| crystal | system | functional | remark | initial-state Zn 1s binding-energy shift (relative to its element's mean in the defect-free film) [eV] | initial-state Zn 1s binding-energy shift (relative to the same atom without the defect) [eV] |
|---|---|---|---|---|---|
| amorphous InGaZnO4 quenched at 3 K/ps | Zn atom (bonded to 4 O; 3.02 Å from the defect) at interstitial H (charge -1; as H on metal; nearest metals Ga at 1.6 Å, Zn at 2.0 Å, Ga at 2.7 Å, Ga at 2.8 Å and Zn at 3.0 Å) | DFT (r2SCAN) | not checked against measurements; a learned potential made the glass; usually not the lowest form at this charge; without the cell's charged background, about 0.2 eV higher per unit of positive charge; with the core hole its sign may differ | -0.06 | 0.03 |
| amorphous In-Ga-Zn-O (In:Ga:Zn = 5:1:3) | Zn atom (bonded to 5 O; 3.97 Å from the defect) at an O vacancy (charge +2; the missing O was bonded to 1 Ga and 2 Zn; nearest metals Zn at 2.4 Å, Zn at 2.5 Å, Ga at 2.7 Å, In at 2.9 Å and Ga at 3.4 Å) | DFT (r2SCAN) | not checked against measurements; a learned potential made the glass; without the cell's charged background, about 0.2 eV higher per unit of positive charge; with the core hole its sign may differ | 0.00 | 0.05 |
| amorphous In-Ga-Zn oxide (In:Ga:Zn = 1:1:2) | Zn atom (bonded to 4 O; 3.95 Å from the defect) at interstitial H (charge -1; as H on metal; nearest metals Ga at 1.6 Å, Zn at 2.1 Å, Zn at 3.0 Å, In at 3.2 Å and Zn at 3.3 Å) | DFT (r2SCAN) | not checked against measurements; a learned potential made the glass; usually not the lowest form at this charge; includes a lasting rearrangement of the glass; without the cell's charged background, about 0.2 eV higher per unit of positive charge; with the core hole its sign may differ | 0.00 | 0.01 |
| a-InZnO (In:Zn = 1:3) | Zn atom (bonded to 4 O; 3.80 Å from the defect) at interstitial H (charge +1; as a hydroxyl; nearest metals Zn at 2.1 Å, Zn at 2.4 Å, In at 2.6 Å, In at 2.7 Å and Zn at 2.7 Å) | DFT (r2SCAN) | not checked against measurements; a learned potential made the glass; includes a lasting rearrangement of the glass; without the cell's charged background, about 0.2 eV higher per unit of positive charge; with the core hole its sign may differ | 0.15 | -0.02 |
| a-GaZnO (Ga:Zn = 1:5) | Zn atom (bonded to 4 O; 3.41 Å from the defect) at interstitial H (charge -1; as a hydroxyl; nearest metals Zn at 2.4 Å, Zn at 2.4 Å, Zn at 2.6 Å, Zn at 2.6 Å and Zn at 3.3 Å) | DFT (r2SCAN) | not checked against measurements; a learned potential made the glass; it may ionize in a larger cell; metals trap two of the electrons, and in HSE06 such forms are almost never as stable as charge +1; includes a lasting rearrangement of the glass; without the cell's charged background, about 0.2 eV higher per unit of positive charge; with the core hole its sign may differ | -0.12 | -0.07 |
| amorphous In-Ga-Zn oxide (In:Ga:Zn = 1:3:2) | Zn atom (bonded to 4 O; 2.45 Å from the defect) at interstitial H (charge +1; as a hydroxyl; nearest metals Zn at 2.4 Å, Zn at 2.5 Å, In at 2.6 Å, Ga at 2.6 Å and In at 2.7 Å) | DFT (r2SCAN) | not checked against measurements; a learned potential made the glass; without the cell's charged background, about 0.2 eV higher per unit of positive charge; with the core hole its sign may differ | -0.39 | 0.07 |
| amorphous In-Ga-Zn-O (In:Ga:Zn = 1:3:6) | Zn atom (bonded to 5 O; 2.73 Å from the defect) at interstitial H (charge -1; as a hydroxyl; nearest metals Zn at 2.3 Å, Zn at 2.4 Å, Ga at 2.4 Å, Zn at 2.7 Å and Zn at 2.9 Å) | DFT (r2SCAN) | not checked against measurements; a learned potential made the glass; metals trap two of the electrons, and in HSE06 such forms are almost never as stable as charge +1; without the cell's charged background, about 0.2 eV higher per unit of positive charge; with the core hole its sign may differ | 0.23 | -0.05 |
| amorphous In-Ga-Zn oxide (In:Ga:Zn = 5:1:6) | Zn atom (bonded to 4 O; 3.98 Å from the defect) at interstitial H (charge +1; as a hydroxyl; nearest metals Zn at 2.5 Å, Zn at 2.6 Å, In at 2.7 Å, In at 3.0 Å and Zn at 3.3 Å) | DFT (r2SCAN) | not checked against measurements; a learned potential made the glass; without the cell's charged background, about 0.2 eV higher per unit of positive charge; with the core hole its sign may differ | -0.13 | 0.08 |
| a-GaZnO (Ga:Zn = 5:1) | Zn atom (bonded to 5 O; 3.93 Å from the defect) at interstitial H (charge -1; as H on metal; nearest metals Ga at 1.6 Å, Ga at 2.4 Å, Ga at 2.9 Å, Ga at 3.0 Å and Zn at 3.1 Å) | DFT (r2SCAN) | not checked against measurements; a learned potential made the glass; usually not the lowest form at this charge; without the cell's charged background, about 0.2 eV higher per unit of positive charge; with the core hole its sign may differ | -0.44 | -0.46 |
| amorphous In-Ga-Zn-O (In:Ga:Zn = 1:1:4) | Zn atom (bonded to 4 O; to 5 O without the defect; 3.80 Å from the defect) at an O vacancy (charge 0; the missing O was bonded to 2 Ga and 1 Zn; nearest metals Ga at 1.4 Å, Ga at 1.6 Å, Zn at 1.7 Å, Ga at 3.1 Å and Ga at 3.5 Å) | DFT (r2SCAN) | not checked against measurements; a learned potential made the glass; with the core hole its sign may differ | -0.11 | 0.35 |